DFT results

* vacuum-separated ZrO2 (111) slab containing 3 cation planes and constructed from the non-centrosymmetric orthorhombic structure (space group Pca2_1), polar axis c, 1×2 cell, with 1 × (O²⁻ added on the positive face and O²⁻ taken off on the negative face) per 92 Å² cell: r²SCAN+rVV10 (remark: not checked against measurements) specific surface energy (mean of both faces) 1.49 J/m2, total energy relative to the bulk m-phase (P21/c) 745.7 meV per cation, ΔE_bulk of the parent phase relative to the m-phase (P21/c) 34.8 meV per cation, formation energy per surface charge pair, referenced to the bare film (negative values are favorable) -0.318 eV, vacuum-level shift on going from the negatively to the positively polarised face 0.12 eV, ionization potential change ΔI compared with the bare slab (bulk valence band top to vacuum level, both faces averaged) -0.14 eV
* a free-standing (111) film of 5 cation layers cut from monoclinic (P21/c) Hf0.5Zr0.5O2, Hf and Zr in alternate planes, with 3 NH3 taken up on each face per 49 Å² cell: r²SCAN+rVV10 (remark: not checked against measurements) specific surface energy (mean of both faces, relative to the crystal and free NH3 at 0 K) 0.52 J/m2, energy with respect to the bulk monoclinic (P21/c) phase and isolated NH3 at 0 K 158.2 meV per cation, reaction energy per NH3 taken up by the bare film (negative if exothermic) -1.148 eV
* vacuum-separated HfO2 (100) slab containing 6 cation planes and constructed from the non-centrosymmetric orthorhombic structure (space group Pca2_1), polar axis c, 1×2 cell, bare: LDA on r²SCAN+rVV10 geometries (remark: not checked against measurements) specific surface energy (mean of both faces) 1.91 J/m2, total energy relative to the bulk m-phase (P21/c) 550.8 meV per cation, ΔE_bulk of the parent phase relative to the m-phase (P21/c) 48.6 meV per cation, unsigned vacuum potential jump ΔV_vac between opposite faces 0.00 eV